formula & symmetry & theory & remark & hole mass (harmonic mean over directions) [m_e] \\
\hline
tetragonal MgCdPb$_2$P$_4$ & I$\bar{4}$ & r²SCAN & - & 0.097 \\
tetragonal Fr$_2$BaCl$_4$ & I4/mmm & GGA-PBEsol & doubtful & 2.273 \\
trigonal InSbTeO$_6$ & P312 & r²SCAN & - & 0.783 \\
Rb2InAlS4 & P2/m & SCAN & - & 0.771 \\